{"formula": "the first intermediate in the aqueous cleavage of the Si-O bond of Si-OH at a corner of the cube Si8O12, whose other corners bear H (a cluster model of SiO2) by HF", "case": "3 further explicit waters, etchant at 1 mol/L, associative path; at this point: adduct", "xc": "ωB97M-V/SMD//B3LYP-D4", "bond order (Wiberg) of the Si–O linkage to the departing fragment": 0.65, "IAO atomic charge at the Si centre [e]": 1.92, "IAO partial charge of the leaving oxygen atom [e]": -0.82, "Wiberg index of the Si–F bond just formed": 0.49}
{"formula": "first transition state in the aqueous cleavage of the Si-O bond of Si(CH3)2(OH)-OSi(OH)3 (a cluster model of a low-k organosilicate) by water (helped by NH3)", "case": "3 further explicit waters, etchant at 1 mol/L, associative path; at this point: Si-O forms and H transfer", "xc": "ωB97M-V/SMD//B3LYP-D4", "bond order (Wiberg) of the Si–O linkage to the departing fragment": 0.69, "IAO atomic charge at the Si centre [e]": 1.67, "IAO partial charge of the leaving oxygen atom [e]": -1.01, "Wiberg bond order (WBO) of the forming silicon–oxygen bond": 0.30}